{"compound": "NbON", "space_group": "Fdd2", "method": "DFT-r2SCAN", "hole effective mass along b [mₑ]": 0.60, "hole effective mass along a [mₑ]": 1.2, "hole effective mass along c [mₑ]": 1.8}
{"compound": "La3CoIn3Ge2", "space_group": "P-62m", "method": "DFT-r2SCAN", "DOS(EF) [per eV per atom]": 0.32}